Simulation summary

formula	symmetry	method	result
orthorhombic dipotassium cyanurate (K2C3O3N3H)	Cmcm	r2SCAN meta-GGA	elastic shear modulus 15 GPa; Young's modulus (Y) 39 GPa
monoclinic In3AgSb2Te2	C2	HSE06 hybrid DFT	calculated direct band gap 0.51 eV